Calculations on the reaction O-H* + HfCl4 → O-HfCl3* + HCl at a full inhibitor layer of acetic acid (bound by AcOH + OH* → C2H3O2* + H2O; 0.7 per nm²) on methylated amorphous SiO2 as a model for SiOCH, with 2.8 Si–CH3 nm⁻² and 1.4 OH nm⁻² (surface cell area 1.45 nm², p = 10 Pa) with transition-state theory on ωB97M-V//r²SCAN+rVV10 (remark: not checked against measurements; one patch of a glass that a learned potential made; the slab may have a lower form; with estimated vibrations) yield an Arrhenius activation energy at 250 °C, relative to the adsorbed state of 1.32 eV, a log10(k/s⁻¹) from the adsorbed state at 250 °C of 0.4, a log10 of the reverse rate constant in s⁻¹ at 250 °C of 9.0, an Arrhenius desorption energy E_des of the gaseous product, T = 250 °C of 0.15 eV, a log10 of the desorption rate constant of the gaseous product in s⁻¹ at 250 °C of 12.5 and a log10 of the fraction of impinging molecules that react at 250 °C of -6.6.

With transition-state theory on r²SCAN+rVV10, we obtain for the reaction N-H* + SiMe3Cl → N-SiMe3* + HCl (SiMe3Cl = chlorotrimethylsilane) on a-Si3N4 with 4.3 NH2/nm² and 4.3 NH/nm² (surface cell area 1.16 nm², p = 10 Pa) (remark: this method missed its lab check on sticking probabilities; its edge-sharing tetrahedra may be unusually reactive; one patch of a glass that a learned potential made; the slab has a lower form) an Arrhenius activation energy at 250 °C, relative to the adsorbed state of 0.93 eV, a log10(A / s⁻¹) for the reaction from the adsorbed state at 250 °C of 10.4, a log10(k/s⁻¹) from the adsorbed state at 250 °C of 1.4 and a log10 of the fraction of impinging molecules that react at 250 °C of -10.4.